Relaxed structures from a DFT study of interstitial F at the Ga core of the 90° Shockley partial in GaSb (F-43m)

They can include metastable forms and reference structures, such as a clean host or a free molecule. Learned potentials proposed many of the starting structures, and made any amorphous part.

The defect in the dipole's cell (FGa288Sb288, charge -1), relaxed in r2SCAN:
577
Lattice="21.2393 -21.3152 0.0118 23.7565 21.3152 -0.032 0 0 17.3492" pbc="T T T"
Sb 22.117 -18.203 0.031
Ga 24.586 -17.301 0.026
Sb 16.969 -14.641 0.018
Sb 24.484 -14.646 0.014
Ga 19.476 -13.751 0.02
Ga 26.945 -13.703 0.014
Sb 11.878 -11.098 0.023
Sb 19.44 -11.089 0.015
Sb 26.919 -11.066 0.002
Ga 21.948 -10.205 0.01
Sb 21.982 -7.546 0.011
Ga 24.488 -6.653 0.003
Ga 31.923 -6.693 0.002
Ga 9.3 -6.634 0.019
Ga 16.982 -6.65 0.007
Sb 9.211 -3.966 0.021
Sb 17.11 -3.989 0.004
Sb 24.61 -3.996 0.003
Ga 4.146 -3.11 0.029
Ga 19.661 -3.108 0.007
Sb 20.029 -0.462 0.016
Sb 41.399 -0.462 -0.017
Ga 22.54 0.459 -0.004
Sb 22.865 3.107 0.003
Sb 38.347 3.056 0.009
Sb 15.536 3.243 0.019
Ga 33.081 3.889 0.028
Ga 25.394 4.006 -0.002
Ga 40.839 4.013 0.002
Ga 18.016 4.063 0.011
Sb 33.099 6.59 0.002
Sb 18.074 6.695 0.004
Sb 25.506 6.665 -0.001
Ga 28.031 7.54 0.001
Ga 35.624 7.519 -0.008
Ga 20.559 7.575 -0.001
Sb 20.574 10.221 -0.001
Sb 28.064 10.206 -0.001
Ga 15.617 11.055 0.011
Ga 23.065 11.108 -0.004
Ga 30.582 11.09 0.006
Sb 15.588 13.685 0.036
Sb 23.023 13.761 -0.004
Sb 30.552 13.761 -0.005
Ga 18.056 14.59 -0.02
Ga 25.514 14.65 -0.006
Sb 25.409 17.306 -0.008
Ga 20.404 18.187 -0.012
Ga 34.471 -3.266 0.12
Sb 3.778 -0.453 0.132
Ga 1.254 0.458 0.078
Ga 8.608 0.49 0.058
Ga 14.953 0.687 0.366
Sb 34.999 -0.683 0.555
Ga 12.686 0.664 1.427
Sb 37.583 -0.648 1.935
Sb 13.242 -3.877 2.028
Sb 30.626 -11.087 2.146
Ga 13.175 -6.565 2.108
Sb 31.079 -0.482 2.089
Ga 26.283 0.453 2.113
Sb 11.891 3.157 2.061
Ga 7.025 4.066 2.138
Ga 14.301 4.159 2.148
Ga 9.415 7.606 2.11
Sb 18.379 -18.196 2.195
Ga 20.865 -17.294 2.196
Sb 20.744 -14.641 2.185
Sb 28.19 -14.612 2.157
Ga 15.649 -13.802 2.186
Ga 23.235 -13.753 2.18
Sb 15.647 -11.112 2.178
Sb 23.198 -11.098 2.174
Ga 33.128 -10.276 2.156
Ga 10.621 -10.168 2.195
Ga 18.169 -10.211 2.186
Ga 25.686 -10.195 2.174
Sb 33.112 -7.655 2.154
Sb 10.634 -7.469 2.184
Sb 18.209 -7.538 2.193
Sb 25.715 -7.546 2.169
Ga 35.593 -6.819 2.242
Ga 20.737 -6.659 2.182
Ga 28.211 -6.666 2.155
Sb 5.458 -3.969 2.203
Sb 20.866 -3.997 2.19
Sb 28.308 -4.012 2.152
Ga 38.001 -3.257 2.155
Ga 23.393 -3.093 2.169
Ga 30.806 -3.14 2.162
Ga 7.965 -3.019 2.231
Ga 15.87 -3.046 2.152
Sb 23.73 -0.445 2.168
Ga 18.918 0.451 2.21
Ga 42.503 0.466 2.176
Sb 34.281 2.996 2.248
Sb 4.595 3.104 2.178
Sb 19.163 3.106 2.181
Sb 26.645 3.1 2.155
Ga 36.924 3.848 2.162
Ga 21.66 4.008 2.176
Ga 29.222 3.951 2.157
Sb 29.301 6.631 2.16
Sb 36.879 6.562 2.156
Sb 21.769 6.664 2.17
Sb 14.361 6.766 2.174
Ga 31.845 7.496 2.186
Ga 16.857 7.569 2.174
Ga 24.271 7.561 2.169
Sb 16.858 10.198 2.179
Sb 24.307 10.221 2.168
Sb 31.868 10.194 2.171
Ga 19.332 11.099 2.17
Ga 26.813 11.113 2.166
Sb 19.284 13.744 2.169
Sb 26.787 13.777 2.166
Ga 21.76 14.639 2.164
Ga 29.296 14.679 2.17
Sb 21.645 17.29 2.159
Ga 24.114 18.194 2.157
Sb 23.77 20.853 2.178
Sb 35.566 -4.199 2.306
Sb 16.426 -0.43 2.254
Ga 5.099 0.465 2.26
Sb 7.697 -0.348 2.395
Ga 33.563 0.411 2.459
Sb 12.703 -0.389 3.927
Ga 12.082 -2.983 4.242
Ga 10.675 4.123 4.247
Sb 24.475 -14.654 4.347
Ga 19.467 -13.765 4.35
Ga 26.951 -13.76 4.339
Sb 19.44 -11.103 4.347
Sb 26.903 -11.116 4.336
Ga 14.39 -10.168 4.338
Ga 21.947 -10.216 4.342
Ga 29.384 -10.243 4.322
Sb 21.986 -7.558 4.342
Sb 29.378 -7.614 4.326
Sb 14.411 -7.473 4.315
Ga 31.878 -6.835 4.322
Ga 24.488 -6.654 4.335
Sb 31.879 -4.221 4.31
Sb 24.609 -4.001 4.33
Ga 27.116 -3.108 4.32
Sb 27.412 -0.458 4.312
Sb 41.202 -0.468 4.27
Ga 29.925 0.402 4.289
Ga 38.618 0.429 4.263
Sb 15.449 3.104 4.289
Sb 22.879 3.105 4.338
Sb 38.301 3.084 4.324
Sb 8.213 3.231 4.33
Ga 17.936 3.99 4.341
Ga 25.409 4.002 4.327
Ga 40.822 3.993 4.319
Sb 18.043 6.642 4.341
Sb 10.66 6.746 4.258
Sb 25.522 6.667 4.329
Ga 20.531 7.543 4.337
Ga 35.627 7.497 4.336
Ga 13.134 7.609 4.339
Ga 28.047 7.555 4.324
Sb 13.12 10.227 4.336
Sb 20.558 10.196 4.336
Sb 28.091 10.229 4.327
Ga 23.047 11.096 4.336
Ga 30.614 11.135 4.332
Sb 23.005 13.752 4.335
Sb 30.621 13.827 4.328
Ga 18.042 14.614 4.345
Ga 25.495 14.642 4.33
Sb 25.379 17.298 4.326
Ga 20.389 18.198 4.322
Sb 22.119 -18.205 4.362
Ga 24.592 -17.303 4.357
Sb 16.959 -14.659 4.351
Sb 11.88 -11.114 4.355
Ga 16.956 -6.612 4.36
Ga 9.386 -6.504 4.359
Sb 39.188 -4.055 4.368
Sb 17.049 -3.938 4.374
Sb 9.415 -3.79 4.359
Ga 4.106 -3.114 4.354
Ga 19.624 -3.086 4.356
Sb 3.749 -0.454 4.35
Sb 19.991 -0.44 4.433
Ga 15.187 0.432 4.413
Ga 1.228 0.455 4.351
Ga 22.538 0.455 4.367
Sb 30.442 3.04 4.353
Ga 33.055 3.89 4.428
Sb 33.09 6.587 4.383
Ga 15.623 11.038 4.355
Sb 15.597 13.658 4.383
Ga 34.306 -3.297 4.459
Ga 8.815 0.667 4.673
Sb 33.82 -0.703 4.862
Ga 11.084 0.657 5.717
Sb 31.236 -0.668 6.315
Sb 11.829 3.146 6.386
Ga 9.424 7.58 6.445
Sb 18.339 -18.21 6.529
Ga 20.834 -17.313 6.523
Sb 20.725 -14.655 6.523
Sb 28.184 -14.608 6.52
Ga 15.695 -13.754 6.521
Ga 23.219 -13.767 6.515
Sb 15.671 -11.08 6.502
Sb 23.182 -11.111 6.515
Sb 30.628 -11.104 6.486
Ga 10.624 -10.18 6.524
Ga 18.19 -10.202 6.515
Ga 25.67 -10.214 6.501
Ga 33.116 -10.249 6.514
Sb 25.692 -7.566 6.505
Sb 33.1 -7.63 6.517
Sb 10.634 -7.48 6.522
Sb 18.229 -7.539 6.509
Ga 20.753 -6.66 6.51
Ga 28.188 -6.705 6.5
Ga 13.167 -6.56 6.503
Sb 28.254 -4.061 6.497
Sb 5.424 -4.009 6.507
Sb 20.882 -4.003 6.506
Sb 13.219 -3.866 6.497
Ga 30.743 -3.255 6.462
Ga 7.915 -3.052 6.499
Ga 23.41 -3.1 6.504
Ga 37.927 -3.138 6.52
Sb 23.761 -0.453 6.514
Sb 37.615 -0.481 6.509
Ga 42.418 0.442 6.474
Ga 4.854 0.457 6.548
Ga 26.27 0.466 6.495
Sb 4.589 3.116 6.514
Sb 19.137 3.093 6.513
Sb 26.629 3.112 6.503
Ga 14.315 4.013 6.472
Ga 21.649 3.991 6.503
Ga 29.184 3.993 6.492
Ga 37.027 3.973 6.535
Ga 7.031 4.075 6.517
Sb 36.944 6.645 6.505
Sb 14.336 6.66 6.487
Sb 21.762 6.652 6.503
Sb 29.286 6.659 6.501
Ga 16.824 7.531 6.508
Ga 24.268 7.545 6.498
Ga 31.825 7.532 6.528
Sb 16.844 10.169 6.522
Sb 24.302 10.205 6.499
Sb 31.861 10.216 6.509
Ga 19.32 11.079 6.504
Ga 26.808 11.091 6.496
Sb 19.279 13.727 6.508
Sb 26.772 13.753 6.492
Ga 21.748 14.648 6.499
Ga 29.277 14.645 6.489
Sb 21.636 17.304 6.499
Ga 24.106 18.204 6.492
Sb 23.742 20.862 6.47
Ga 35.588 -6.799 6.551
Sb 35.542 -4.18 6.592
Ga 15.815 -3.009 6.566
Sb 7.335 -0.433 6.567
Ga 18.694 0.453 6.596
Sb 34.499 3.067 6.586
Sb 16.094 -0.351 6.757
Ga 35.116 0.471 6.798
Sb 11.074 -0.41 8.232
Ga 30.111 0.431 8.546
Sb 14.445 -7.522 8.647
Ga 11.705 -3.01 8.562
Sb 27.529 -0.459 8.615
Sb 30.47 3.079 8.636
Ga 10.686 4.1 8.564
Sb 10.65 6.721 8.613
Ga 13.137 7.565 8.65
Sb 22.1 -18.21 8.691
Ga 24.569 -17.306 8.68
Sb 16.962 -14.652 8.696
Sb 24.471 -14.654 8.683
Ga 19.468 -13.757 8.696
Ga 26.932 -13.716 8.667
Sb 11.88 -11.107 8.698
Sb 19.437 -11.093 8.691
Sb 26.901 -11.083 8.673
Ga 14.402 -10.202 8.676
Ga 21.945 -10.208 8.685
Ga 29.395 -10.234 8.657
Sb 29.398 -7.598 8.669
Sb 21.981 -7.548 8.687
Ga 16.984 -6.652 8.682
Ga 24.487 -6.654 8.679
Ga 31.884 -6.749 8.683
Ga 9.3 -6.634 8.688
Sb 31.901 -4.123 8.665
Sb 39.168 -4.051 8.679
Sb 9.207 -3.968 8.68
Sb 17.111 -3.991 8.675
Sb 24.61 -3.996 8.68
Ga 4.13 -3.118 8.684
Ga 19.664 -3.109 8.681
Ga 27.123 -3.099 8.67
Sb 3.708 -0.467 8.719
Sb 20.041 -0.464 8.676
Sb 41.297 -0.466 8.686
Ga 1.186 0.445 8.691
Ga 8.596 0.459 8.689
Ga 22.551 0.456 8.665
Sb 38.327 3.035 8.692
Sb 8.266 3.126 8.658
Sb 22.867 3.104 8.675
Sb 15.53 3.236 8.68
Ga 33.075 3.895 8.718
Ga 25.395 4.004 8.672
Ga 40.814 3.997 8.68
Ga 18.01 4.061 8.68
Sb 33.097 6.592 8.685
Sb 18.07 6.692 8.679
Sb 25.508 6.662 8.672
Ga 28.032 7.539 8.674
Ga 35.63 7.506 8.678
Ga 20.555 7.571 8.672
Sb 13.124 10.189 8.654
Sb 20.571 10.217 8.673
Sb 28.064 10.204 8.671
Ga 15.611 11.054 8.687
Ga 23.059 11.107 8.666
Ga 30.582 11.086 8.681
Sb 15.576 13.684 8.715
Sb 23.013 13.76 8.663
Sb 30.551 13.757 8.667
Ga 18.032 14.621 8.667
Ga 25.504 14.647 8.66
Sb 25.394 17.302 8.656
Ga 20.376 18.194 8.668
Ga 34.369 -3.285 8.769
Ga 38.755 0.365 8.753
Ga 14.974 0.676 9.027
Sb 34.788 -0.727 9.086
Ga 12.683 0.676 10.023
Sb 13.23 -3.865 10.681
Sb 11.905 3.155 10.688
Sb 28.174 -14.602 10.82
Sb 30.628 -11.108 10.824
Ga 33.125 -10.28 10.833
Ga 25.681 -10.2 10.847
Sb 33.111 -7.66 10.833
Sb 25.709 -7.551 10.847
Ga 28.204 -6.674 10.836
Ga 13.172 -6.557 10.776
Sb 28.302 -4.021 10.839
Ga 30.8 -3.156 10.842
Ga 23.396 -3.092 10.848
Ga 15.868 -3.049 10.822
Sb 31.078 -0.499 10.8
Sb 37.403 -0.53 10.844
Sb 23.73 -0.444 10.845
Ga 26.284 0.453 10.794
Ga 42.518 0.452 10.836
Sb 4.57 3.104 10.838
Sb 19.164 3.109 10.85
Sb 26.645 3.101 10.832
Ga 21.661 4.006 10.847
Ga 29.219 3.958 10.835
Ga 6.994 4.082 10.773
Ga 14.314 4.157 10.817
Sb 36.885 6.55 10.842
Sb 29.301 6.636 10.837
Sb 21.769 6.661 10.84
Sb 14.359 6.764 10.845
Ga 9.416 7.58 10.782
Ga 16.855 7.571 10.849
Ga 24.27 7.559 10.84
Sb 24.302 10.217 10.838
Sb 31.869 10.192 10.848
Ga 19.329 11.102 10.841
Ga 26.807 11.105 10.837
Sb 19.281 13.747 10.836
Sb 26.773 13.765 10.834
Ga 21.758 14.64 10.833
Ga 29.279 14.657 10.838
Sb 21.644 17.288 10.825
Ga 24.111 18.191 10.823
Sb 23.781 20.85 10.832
Sb 18.371 -18.208 10.868
Ga 20.853 -17.301 10.864
Sb 20.743 -14.646 10.859
Ga 15.65 -13.805 10.866
Ga 23.231 -13.757 10.851
Sb 15.649 -11.113 10.854
Sb 23.194 -11.102 10.85
Ga 10.622 -10.171 10.869
Ga 18.171 -10.211 10.862
Sb 10.633 -7.469 10.853
Sb 18.211 -7.537 10.869
Ga 35.581 -6.783 10.91
Ga 20.739 -6.659 10.858
Sb 35.573 -4.163 10.941
Sb 5.427 -3.997 10.868
Sb 20.868 -3.996 10.866
Ga 7.935 -3.082 10.889
Ga 37.982 -3.106 10.85
Sb 7.503 -0.428 10.906
Sb 16.465 -0.439 10.9
Ga 4.956 0.449 10.863
Ga 18.946 0.454 10.871
Sb 34.303 2.982 10.917
Ga 36.953 3.832 10.864
Ga 31.848 7.493 10.87
Sb 16.855 10.2 10.854
Ga 33.571 0.4 11.107
Sb 12.797 -0.421 12.559
Ga 12.092 -2.995 12.916
Ga 38.855 0.419 12.851
Ga 10.704 4.048 12.885
Sb 10.652 6.694 12.935
Sb 22.112 -18.207 13.033
Ga 24.582 -17.303 13.027
Sb 16.975 -14.652 13.027
Sb 24.473 -14.654 13.022
Ga 19.478 -13.759 13.026
Ga 26.946 -13.755 13.01
Sb 11.88 -11.113 13.031
Sb 19.447 -11.098 13.023
Sb 26.904 -11.112 13.011
Ga 14.39 -10.166 13.01
Ga 21.952 -10.212 13.019
Ga 29.389 -10.246 12.994
Sb 21.988 -7.555 13.019
Sb 29.386 -7.615 13.002
Sb 14.409 -7.469 12.985
Ga 31.882 -6.824 12.996
Ga 24.49 -6.653 13.014
Ga 16.955 -6.611 13.034
Ga 9.382 -6.506 13.028
Sb 31.897 -4.21 12.991
Sb 24.612 -3.999 13.011
Sb 39.207 -4.043 13.003
Sb 17.049 -3.937 13.046
Sb 9.412 -3.786 13.022
Ga 4.102 -3.126 13.028
Ga 19.624 -3.084 13.029
Ga 27.119 -3.107 13.005
Sb 3.741 -0.464 13.027
Sb 27.406 -0.457 12.996
Sb 41.38 -0.466 13.017
Ga 29.909 0.416 12.963
Ga 1.232 0.453 13.018
Ga 22.534 0.456 13.043
Sb 30.444 3.046 13.025
Sb 15.459 3.103 12.962
Sb 22.877 3.106 13.013
Sb 38.341 3.061 13.022
Sb 8.178 3.315 12.995
Ga 17.945 3.993 13.015
Ga 25.407 4.005 13.001
Ga 40.831 4.002 12.999
Sb 18.048 6.645 13.013
Sb 25.52 6.67 13.003
Ga 20.535 7.542 13.008
Ga 35.63 7.498 13.011
Ga 13.123 7.594 13.01
Ga 28.046 7.558 12.999
Sb 13.116 10.217 13.011
Sb 20.561 10.193 13.004
Sb 28.088 10.232 13.001
Ga 15.617 11.048 13.026
Ga 23.048 11.094 13.007
Ga 30.613 11.135 13.007
Sb 15.597 13.675 13.044
Sb 23.006 13.748 13.004
Sb 30.615 13.827 13
Ga 18.048 14.629 13.009
Ga 25.495 14.637 13.002
Sb 25.376 17.292 12.997
Ga 20.419 18.196 13.001
Ga 34.334 -3.301 13.114
Sb 19.988 -0.437 13.109
Ga 15.266 0.423 13.065
Ga 33.072 3.863 13.097
Sb 33.098 6.571 13.063
Ga 8.178 0.712 13.18
Sb 33.963 -0.7 13.533
F 10.013 0.446 13.616
Ga 11.671 0.651 14.666
Sb 31.288 -0.623 14.954
Ga 30.77 -3.201 15.131
Sb 37.778 -0.474 15.083
Sb 11.87 3.242 15.095
Ga 9.43 7.572 15.119
Sb 18.364 -18.205 15.208
Ga 20.851 -17.305 15.207
Sb 20.74 -14.648 15.2
Sb 28.178 -14.587 15.202
Ga 23.231 -13.76 15.195
Ga 15.699 -13.75 15.19
Sb 15.672 -11.077 15.175
Sb 23.191 -11.105 15.191
Sb 30.637 -11.105 15.157
Ga 10.621 -10.175 15.197
Ga 18.191 -10.199 15.188
Ga 25.679 -10.207 15.178
Ga 33.122 -10.239 15.189
Sb 25.704 -7.558 15.182
Sb 33.114 -7.615 15.189
Sb 10.629 -7.474 15.196
Sb 18.228 -7.536 15.184
Ga 35.604 -6.784 15.224
Ga 20.751 -6.657 15.185
Ga 28.2 -6.689 15.172
Ga 13.168 -6.568 15.177
Sb 5.42 -4.013 15.186
Sb 20.879 -4 15.181
Sb 28.283 -4.047 15.174
Sb 13.227 -3.873 15.171
Ga 7.923 -3.087 15.171
Ga 23.406 -3.098 15.18
Ga 37.981 -3.139 15.165
Ga 15.823 -3.004 15.241
Sb 23.748 -0.451 15.193
Ga 26.254 0.473 15.169
Ga 42.581 0.465 15.167
Sb 4.576 3.115 15.192
Sb 19.138 3.096 15.19
Sb 26.628 3.117 15.178
Ga 21.65 3.993 15.178
Ga 29.186 3.997 15.166
Ga 37.047 3.981 15.192
Ga 7.005 4.1 15.216
Ga 14.369 4.053 15.152
Sb 14.355 6.688 15.161
Sb 21.763 6.654 15.178
Sb 29.285 6.663 15.176
Sb 36.948 6.651 15.181
Ga 24.268 7.547 15.173
Ga 31.825 7.531 15.197
Ga 16.842 7.55 15.18
Sb 16.851 10.185 15.192
Sb 24.301 10.206 15.174
Sb 31.86 10.216 15.182
Ga 19.332 11.081 15.172
Ga 26.808 11.091 15.172
Sb 19.295 13.723 15.164
Sb 26.77 13.753 15.169
Ga 21.766 14.642 15.177
Ga 29.275 14.641 15.165
Sb 21.662 17.293 15.172
Ga 24.13 18.201 15.176
Sb 23.86 20.867 15.193
Sb 35.583 -4.158 15.256
Sb 7.294 -0.467 15.332
Ga 4.813 0.449 15.252
Ga 18.697 0.456 15.278
Sb 34.53 3.035 15.266
Sb 16.097 -0.346 15.441
Ga 35.321 0.463 15.47
Sb 11.087 -0.453 17.018
Ga 30.102 0.424 17.176
Ga 14.402 -10.201 17.349
Ga 29.414 -10.205 17.325
Sb 29.431 -7.562 17.337
Sb 14.445 -7.522 17.324
Sb 39.207 -4.088 17.318
Sb 31.965 -4.047 17.337
Ga 11.729 -3.062 17.256
Ga 27.121 -3.095 17.335
Sb 27.518 -0.456 17.28
Ga 38.906 0.422 17.263
Sb 8.273 3.148 17.335
Sb 30.473 3.072 17.304
Ga 10.694 4.119 17.294
Sb 10.656 6.739 17.296
Ga 13.146 7.573 17.329
Sb 13.129 10.196 17.328
